crystal, case, functional, atomic-sphere-projected spin magnetic moment of the iodine at 20.59 fs into the trajectory [μB], atomic-sphere-projected spin magnetic moment of the iodine at 42.59 fs into the trajectory [μB], atomic-sphere-projected spin magnetic moment of the iodine at 71.19 fs into the trajectory [μB], atomic-sphere-projected spin magnetic moment of the iodine at 104.19 fs into the trajectory [μB], atomic-sphere-projected spin magnetic moment of the iodine at 148.19 fs into the trajectory [μB]
"Si(100)-(2×1), with one H on each dimer atom, then modified (H replaced by I: 0.8 per nm²)", "recoil ejection of I from the surface, kick along the outward normal to the I atom, which has 1 I-Si bond to the surface and is outermost, 1.18 nm² cell at 0 K, one trajectory after a recoil of 4.331 eV", r2SCAN molecular dynamics, 0.00, 0.00, 0.00, 0.00, 0.38